Calculated properties

crystal; system; method; result
otherwise clean InAs(110) surface; "reaction CH3* → CH2* + H* (decomposition of an adsorbed fragment; the group's H moves to a surface As atom that is bonded to its site, and its C atom bonds to a surface In atom that is two bonds from its site) at two bonded surface atoms (In-CH3 and As-H), A = 1.57 nm² per surface cell"; r2SCAN+rVV10; "H–As distance for the bond formed in the reaction, in the product 1.53 angstrom; C–In distance for the bond formed in the reaction, in the product 2.18 angstrom"
β2(2×4) GaAs (001) slab with an otherwise bare surface; "reaction SH* → S* + H* (decomposition of an adsorbed fragment; the group's H moves to a surface As atom that is three or more bonds from its site, and its S atom bonds to a surface Ga atom that is two bonds from its site) at a threefold atom at the trench's edge and the dimer atom that it bears (Ga-SH and As-H), A = 2.55 nm² per surface cell"; r2SCAN+rVV10; "H–As distance for the bond formed in the reaction, in the product 1.51 angstrom; S–Ga distance for the bond formed in the reaction, in the product 2.37 angstrom"